Simulation summary

[HSE06 hybrid DFT] Nb4Ru5Ir [P-1, No. 2]: density of states within about 0.4 eV of the Fermi level = 0.461 states/eV per atom
[MS0] (100) MoCr4 surface [I4/m, No. 87], 12.9 Å film: work function = 4.29 eV
[HSE06 hybrid DFT] Mn6Cu5AuGa6 [P-62m, No. 189], far pair (remark: doubtful: it includes the strain energy of another functional's geometry): interaction energy of the pair (negative for attraction) = 0.079 eV
[rev-vdW-DF2] Pt3SSe2Te3 [Cm], sheet, 2 layers (remark: doubtful): work function = 5.32 eV
[DFT (PBEsol)] (110) Sc4WRu5 surface [P4/mmm, No. 123], 4.4 Å film: surface energy = 2.14 J/m²
[PBEsol0] H-type La2Si2O7, lutetium-for-lanthanum substitution (Lu_{La}) (site 1 of 4), 1 in 8: theoretical widest gap near the Fermi level = 7.288 eV, theoretical gap between filled and empty levels = 7.288 eV
[HSE06 hybrid DFT] (001) Ca2AgGaN surface [P21/m, No. 11], 7.4 Å film: theoretical band gap = 0.00 eV
[HSE06 hybrid DFT] La2Sc2In2O [I4/mmm, No. 139], neutral vacant indium site (Vac_{In}), 35-atom cell, from the pure elements (remark: doubtful: it includes the strain energy of another functional's geometry): defect formation energy = 3.21 eV
[DFT-LDA] Ca2AgAl7 [P-4m2]: density of states within about 0.4 eV of the Fermi level = 0.276 states/eV per atom
[r2SCAN meta-GGA] Ag7HgAl4 [P1, No. 1], close pair: density of states within about 0.4 eV of the Fermi level = 0.247 states/eV per atom
[TM] RaAg2SnSe4 [I222, No. 23], neutral selenium on the silver site (Se_{Ag}), 32-atom cell: theoretical widest gap near the Fermi level = 0.641 eV, theoretical gap between filled and empty levels = 0.000 eV
[DFT-LDA] (11-20) AgTlO2 surface [R-3m, No. 166], 6.9 Å film: theoretical band gap = 0.00 eV
[DFT (PBEsol)] (110) CoCuInBi surface [Pmc21, No. 26], 16.1 Å film: density of states within about 0.2 eV of the Fermi level = 0.729 states/eV per atom, spin polarisation near the Fermi level = -27.88 %, largest spin moment on one atom = 1.260 μB
[HSEsol] (001) CsHg2GaTe4 surface [I222, No. 23], 9.4 Å film: ionization potential = 5.83 eV
[PBEsol+DMFT] Fe3ZnC [Pm-3m]: largest lasting moment of a d shell in the paramagnet = 1.225 μB, largest instantaneous moment of a d shell = 2.053 μB
[r2SCAN meta-GGA] monoclinic WP2, neutral vacant phosphorus site (Vac_{P}) (6-fold site), 36-atom cell: mean outward shift of the defect site's first shell of neighbours = -0.009 Å, largest shift of a host atom = 0.119 Å